First-principles data

* YAl2Ge2 (P-3m1, trigonal): r²SCAN, from the optical spectrum Drude plasma energy ħω_p 4.78 eV
* ScRh4Ir (C2/m), wavelength: 633, thickness: 10: PBEsol, from the optical spectrum Drude plasma energy ħω_p 4.85 eV
* CaAgZn (Pnma, orthorhombic): r²SCAN, from the optical spectrum Drude plasma energy ħω_p 5.17 eV
* Mg2Pd4PbSi (R-3m, rhombohedral): r²SCAN, from the optical spectrum Drude plasma energy ħω_p 5.81 eV
* KSrTa2O6 (P4/mmm, tetragonal): r²SCAN, from the optical spectrum Drude plasma energy ħω_p 3.86 eV
* CsTh2Te6 (Amm2, orthorhombic): r²SCAN+rVV10, from the optical spectrum Drude plasma energy ħω_p 3.69 eV
* Na11Li2Bi (P4/mmm): r²SCAN, from the optical spectrum Drude plasma energy ħω_p 4.58 eV
* Sc2NiPd (Fm-3m, cubic): r²SCAN, from the optical spectrum Drude plasma energy ħω_p 6.53 eV
* BaSnGe3 (I4mm): r²SCAN, from the optical spectrum Drude plasma energy ħω_p 5.19 eV
* Hf2NBr2 (P-3m1): r²SCAN+rVV10, from the optical spectrum Drude plasma energy ħω_p 4.12 eV
* LiMg2In (I4/mmm, tetragonal), wavelength: 250, thickness: 10: PBE, from the optical spectrum Drude plasma energy ħω_p 6.33 eV
* CaMgPb2 (Fm-3m, cubic): r²SCAN, from the optical spectrum Drude plasma energy ħω_p 7.99 eV
* SrCaInN (Cmcm, orthorhombic): r²SCAN+rVV10, from the optical spectrum Drude plasma energy ħω_p 2.56 eV
* HfTiCCl2 (P3m1): r²SCAN+rVV10, from the optical spectrum Drude plasma energy ħω_p 2.27 eV
* Sr3Hg6Cd5Te2 (R-3m, rhombohedral), wavelength: 633, thickness: 10: r²SCAN+rVV10, from the optical spectrum Drude plasma energy ħω_p 4.38 eV
* CaCr2B6 (Immm): r²SCAN, from the optical spectrum Drude plasma energy ħω_p 2.92 eV
* ZrNiAl-type HfRuP: r²SCAN, from the optical spectrum Drude plasma energy ħω_p 3.02 eV
* CaIn2 (P63/mmc, hexagonal): r²SCAN, from the optical spectrum Drude plasma energy ħω_p 2.06 eV
* Sc4S5 (I4/m, tetragonal): r²SCAN, from the optical spectrum Drude plasma energy ħω_p 3.85 eV
* TlBiZr2Cl4 (P-6m2): r²SCAN+rVV10, from the optical spectrum Drude plasma energy ħω_p 4.86 eV
* CdSn5P4 (I4/m, tetragonal), wavelength: 532, thickness: 10: PBEsol, from the optical spectrum Drude plasma energy ħω_p 5.12 eV
* AlB2-type zirconium diboride (P6/mmm, hexagonal): r²SCAN, from the optical spectrum Drude plasma energy ħω_p 4.53 eV
* Mg2TiNiH4 (P4/mmm, tetragonal), wavelength: 1064, thickness: 10: PBEsol, from the optical spectrum Drude plasma energy ħω_p 3.46 eV
* HfBBr (R3m, rhombohedral): r²SCAN+rVV10, from the optical spectrum Drude plasma energy ħω_p 2.18 eV